DFT results

We ran r²SCAN+rVV10 with HSE06 band edges on the tetragonal tungsten disilicide (110)/trigonal lanthanum oxide (0001) interface (remark: this method failed a lab check: a barrier's change between two metals on one substrate) and found that its φBn is 1.96 eV and its φBp is 3.32 eV. When a 1L-WSe2 channel with an indium oxide dielectric is calculated with r²SCAN with hybrid band edges (remark: a learned potential made the glass; this method failed its lab check), the electron barrier height is -1.745 eV and the hole barrier height is 2.335 eV. In the lab, Au on InAs shows a Schottky barrier for holes of 0.47 eV (p-type). When the cubic gold(111)/cubic indium arsenide (111)A interface is calculated with r²SCAN+rVV10 with HSE06 band edges (remark: this method failed a lab check: a barrier's change between two metals on one substrate), the φBn is -0.07 eV and the φBp is 0.36 eV. When the interface between ditungsten boride and 6H-SiC(000-1) is calculated with r²SCAN with HSE06 band edges (remark: this method failed its lab check), the φBn is 1.11 eV and the φBp is 1.80 eV. We ran r²SCAN with hybrid band edges on amorphous Al1O1.09N0.27 on monolayer MoSe2 (remark: a learned potential made the glass; this method failed its lab check) and found that its electron barrier height is 1.504 eV and its hole barrier height is 2.623 eV. We ran r²SCAN+rVV10 with HSE06 band edges on Fm-3m TaC(100) on F-43m CdSe(100) (remark: this method failed a lab check: a barrier's change between two metals on one substrate) and found that its φBn is -0.30 eV and its φBp is 1.69 eV. We ran r²SCAN+rVV10 with HSE06 band edges on yttrium orthovanadate (100) with a tungsten(110) overlayer (remark: the interface didn't stay intact) and found that its φBn is 0.34 eV. We ran r²SCAN+rVV10 with HSE06 band edges on the 1L-GaS/yttrium(0001) interface (remark: the sheet didn't stay whole; this method failed a lab check: a barrier's change between two contacts, against spectra) and found that its φBn is 1.814 eV and its φBp is 1.461 eV.